Calculated properties

Crystal & Case & Theory & Remark & A$_{iso}$(¹¹⁵In) [MHz] & ¹¹⁵In hyperfine interaction along the principal axis of weakest coupling [MHz] & Principal hyperfine parameter A$_{ii}$ of ¹¹⁵In (second largest in magnitude) [MHz] & ¹¹⁵In A-tensor principal value (largest by absolute value) [MHz] \\
\hline
amorphous InGaZnO$_4$ & In atom (neighbours O at 2.04, 2.04, 2.12 and 2.13 Å; nearest metal Zn at 3.08 Å; 2.44 Å from the defect) at an O vacancy (charge +1; the missing O was bonded to 2 In, 1 Ga and 1 Zn; nearest metals Zn at 2.2 Å, In at 2.2 Å, In at 2.4 Å, Ga at 2.8 Å and Zn at 3.2 Å) & LAK on r2SCAN geometries & not checked against measurements; a learned potential made the glass; it may ionize in a larger cell; the isotropic part lacks core polarization; this form is never the stable one in HSE06 & 283 & 271 & 274 & 304 \\
In-Zn-O in the amorphous phase (In:Zn at. ratio 1:2) & In atom (neighbours O at 2.10, 2.17, 2.21, 2.23, 2.28 and 2.31 Å; H at 2.30 Å; nearest metal Zn at 3.03 Å; 2.3 Å from the defect) at interstitial H (charge 0; as H on metal; nearest metals Zn at 1.7 Å, Zn at 1.8 Å, In at 2.3 Å, In at 2.7 Å and Zn at 3.5 Å) & HSE06 on r2SCAN geometries & a learned potential made the glass; this method's Ga and In couplings were 30 to 70% too small in two measured radicals; the isotropic part lacks core polarization; this form is never the stable one in HSE06 & -118 & -114 & -119 & -122 \\
a-InGaZnO (In:Ga:Zn = 1:3:2) & In atom (neighbours O at 2.05, 2.11, 2.13 and 2.29 Å; nearest metal Ga at 2.90 Å; 4.99 Å from the defect) with the most spin in its sphere at an O vacancy (charge +1; the missing O was bonded to 2 Ga and 1 Zn; nearest metals Zn at 2.0 Å, Ga at 2.3 Å, Ga at 2.4 Å, Ga at 3.0 Å and In at 3.4 Å) & LAK on r2SCAN geometries & not checked against measurements; a learned potential made the glass; the isotropic part lacks core polarization; this form is never the stable one in HSE06 & 2437 & 2375 & 2381 & 2555 \\
In-Zn-O in the amorphous phase (In:Zn at. ratio 2:1) & In atom (neighbours O at 2.08, 2.13, 2.13, 2.18, 2.25 and 2.49 Å; nearest metal Zn at 3.09 Å; 5.25 Å from the defect) at an O vacancy (charge +1; the missing O was bonded to 1 In and 2 Zn; nearest metals Zn at 1.8 Å, In at 2.1 Å, Zn at 2.5 Å, In at 3.5 Å and In at 3.5 Å) & r2SCAN meta-GGA & not checked against measurements; a learned potential made the glass; this method's Ga and In couplings were 30 to 70% too small in two measured radicals; the isotropic part lacks core polarization; this form is never the stable one in HSE06 & 36.6 & 35.2 & 35.4 & 39.1 \\
a-InGaZnO (In:Ga:Zn = 1:2:1) & In atom (neighbours O at 2.16, 2.29, 2.32, 2.39 and 2.52 Å; nearest metal Ga at 3.06 Å; 2.62 Å from the defect) with the most spin in its sphere at an O vacancy (charge +1; the missing O was bonded to 1 In, 1 Ga and 1 Zn; nearest metals Ga at 1.9 Å, Zn at 2.0 Å, In at 2.6 Å, In at 3.1 Å and Ga at 3.4 Å) & r2SCAN meta-GGA & not checked against measurements; a learned potential made the glass; this method's Ga and In couplings were 30 to 70% too small in two measured radicals; the isotropic part lacks core polarization; this form is never the stable one in HSE06 & 6941 & 6877 & 6878 & 7067 \\
a-InGaZnO (In:Ga:Zn = 3:1:1) & In atom (neighbours O at 2.07, 2.07, 2.11, 2.16 and 2.23 Å; nearest metal In at 3.21 Å; 4.39 Å from the defect) at an O vacancy holding one H (charge 0; as H on metal; the missing O was bonded to 3 In and 1 Ga; nearest metals Ga at 1.6 Å, In at 2.3 Å, In at 2.5 Å, In at 3.6 Å and Ga at 3.8 Å) & r2SCAN meta-GGA & not checked against measurements; a learned potential made the glass; it may ionize in a larger cell; this method's Ga and In couplings were 30 to 70% too small in two measured radicals; the isotropic part lacks core polarization; this form is never the stable one in HSE06 & 156 & 153 & 154 & 159 \\
amorphous In-Zn oxide (In:Zn = 1:3) & In atom (neighbours O at 2.08, 2.08, 2.09 and 2.09 Å; nearest metal Zn at 3.08 Å; 4.33 Å from the defect) at an O vacancy (charge +1; the missing O was bonded to 1 In and 3 Zn; nearest metals In at 1.9 Å, Zn at 2.0 Å, Zn at 2.1 Å, Zn at 2.3 Å and Zn at 3.4 Å) & HSE06 on r2SCAN geometries & not checked against measurements; a learned potential made the glass; it may ionize in a larger cell; this method's Ga and In couplings were 30 to 70% too small in two measured radicals; the isotropic part lacks core polarization; this form is never the stable one in HSE06 & 106 & 104 & 104 & 108 \\
a-InGaZnO (In:Ga:Zn = 1:4:1) & In atom (neighbours O at 2.06, 2.11, 2.14, 2.20 and 2.24 Å; nearest metal Zn at 2.94 Å; 4.86 Å from the defect) at an O vacancy (charge +1; the missing O was bonded to 1 In and 2 Ga; nearest metals Ga at 1.5 Å, Ga at 1.8 Å, In at 2.2 Å, Ga at 3.4 Å and In at 3.4 Å) & HSE06 on r2SCAN geometries & not checked against measurements; a learned potential made the glass; this method's Ga and In couplings were 30 to 70% too small in two measured radicals; the isotropic part lacks core polarization; this form is never the stable one in HSE06 & 39.8 & 37.5 & 37.9 & 43.9 \\
amorphous In-Ga oxide (In:Ga = 1:2) & In atom (neighbours O at 2.07, 2.08, 2.12, 2.14 and 2.39 Å; nearest metal Ga at 3.14 Å; 5.3 Å from the defect) at an O vacancy (charge +1; the missing O was bonded to 1 In and 2 Ga; nearest metals Ga at 1.7 Å, In at 1.9 Å, Ga at 2.3 Å, In at 2.7 Å and Ga at 3.5 Å) & LAK on r2SCAN geometries & not checked against measurements; a learned potential made the glass; the isotropic part lacks core polarization; this form is never the stable one in HSE06 & 50.5 & 49.3 & 49.6 & 52.7 \\
amorphous In-Ga-Zn oxide (In:Ga:Zn = 5:1:3) & In atom (neighbours O at 2.08, 2.15, 2.18, 2.22, 2.31 and 2.37 Å; nearest metal Zn at 3.01 Å; 2.67 Å from the defect) at interstitial H (charge 0; as H on metal; nearest metals Zn at 1.7 Å, In at 2.7 Å, In at 2.9 Å, Zn at 2.9 Å and In at 3.5 Å) & r2SCAN meta-GGA & a learned potential made the glass; the structure isn't a minimum in HSE06; this method's Ga and In couplings were 30 to 70% too small in two measured radicals; the isotropic part lacks core polarization; this form is never the stable one in HSE06 & -78.1 & -76.2 & -78.1 & -80.0 \\
amorphous In-Ga oxide (In:Ga = 1:5) & In atom (neighbours O at 2.09, 2.12, 2.17 and 2.44 Å; nearest metal Ga at 2.96 Å; 4.09 Å from the defect) with the most spin in its sphere at an O vacancy holding one H (charge 0; as H on metal; the missing O was bonded to 3 Ga; nearest metals Ga at 1.8 Å, Ga at 1.9 Å, Ga at 2.2 Å, Ga at 3.3 Å and In at 3.9 Å) & HSE06 on r2SCAN geometries & not checked against measurements; a learned potential made the glass; the structure isn't a minimum in HSE06; this method's Ga and In couplings were 30 to 70% too small in two measured radicals; the isotropic part lacks core polarization; this form is never the stable one in HSE06 & 5657 & 5566 & 5569 & 5836 \\
a-InGaZnO (In:Ga:Zn = 2:1:1) & In atom (neighbours O at 2.07, 2.12, 2.12, 2.16 and 2.20 Å; nearest metal Zn at 3.04 Å; 4.13 Å from the defect) at interstitial H (charge 0; as H on metal; nearest metals Zn at 1.7 Å, In at 2.1 Å, Zn at 2.6 Å, In at 2.8 Å and In at 3.0 Å) & r2SCAN meta-GGA & a learned potential made the glass; the structure isn't a minimum in HSE06; this method's Ga and In couplings were 30 to 70% too small in two measured radicals; the isotropic part lacks core polarization; this form is never the stable one in HSE06 & -54.0 & -53.0 & -54.1 & -54.9 \\
amorphous In-Ga oxide (In:Ga = 2:1) & In atom (neighbours O at 2.02, 2.10, 2.11, 2.20 and 2.27 Å; nearest metal Ga at 3.17 Å; 5.28 Å from the defect) at an O vacancy (charge +1; the missing O was bonded to 1 In and 2 Ga; nearest metals Ga at 2.1 Å, Ga at 2.5 Å, In at 2.6 Å, In at 3.3 Å and Ga at 3.3 Å) & r2SCAN meta-GGA & not checked against measurements; a learned potential made the glass; it may ionize in a larger cell; this method's Ga and In couplings were 30 to 70% too small in two measured radicals; the isotropic part lacks core polarization; this form is never the stable one in HSE06 & 241 & 238 & 238 & 246 \\
In-Zn-O in the amorphous phase (In:Zn at. ratio 5:1) & In atom (neighbours O at 2.11, 2.19, 2.19, 2.25, 2.30 and 2.44 Å; nearest metal In at 3.38 Å; 4.67 Å from the defect) at an O vacancy (charge +1; the missing O was bonded to 3 In; nearest metals In at 2.0 Å, In at 2.0 Å, In at 2.3 Å, Zn at 3.4 Å and Zn at 3.5 Å) & r2SCAN meta-GGA & not checked against measurements; a learned potential made the glass; it may ionize in a larger cell; this method's Ga and In couplings were 30 to 70% too small in two measured radicals; the isotropic part lacks core polarization; this form is never the stable one in HSE06 & 109 & 108 & 108 & 111 \\
a-InGaZnO (In:Ga:Zn = 1:3:6) & In atom (neighbours O at 2.04, 2.09, 2.13, 2.16 and 2.21 Å; nearest metal Ga at 2.99 Å; 4.52 Å from the defect) at an O vacancy (charge +1; the missing O was bonded to 4 Zn; nearest metals Zn at 1.8 Å, Zn at 2.1 Å, Zn at 2.7 Å, Zn at 2.8 Å and Ga at 3.5 Å) & r2SCAN meta-GGA & not checked against measurements; a learned potential made the glass; this method's Ga and In couplings were 30 to 70% too small in two measured radicals; the isotropic part lacks core polarization; this form is never the stable one in HSE06 & 116 & 112 & 113 & 123 \\
In-Zn-O in the amorphous phase (In:Zn at. ratio 1:1) & In atom (neighbours O at 2.14, 2.17, 2.19, 2.19, 2.20 and 2.32 Å; nearest metal Zn at 3.10 Å; 4.38 Å from the defect) at interstitial H (charge 0; as H on metal; nearest metals Zn at 1.7 Å, Zn at 1.9 Å, Zn at 2.5 Å, Zn at 3.1 Å and Zn at 3.1 Å) & HSE06 on r2SCAN geometries & a learned potential made the glass; the structure isn't a minimum in HSE06; this method's Ga and In couplings were 30 to 70% too small in two measured radicals; the isotropic part lacks core polarization; this form is never the stable one in HSE06 & -22.6 & -20.7 & -23.3 & -23.7 \\